First-principles data

| compound | symmetry | method | V/N [Å3/atom] |
|---|---|---|---|
| W5Si3 | I4/mcm | GGA-PBEsol | 14 |
| FeF$_4$ | No. 121 | r2SCAN+rVV10 | 12 |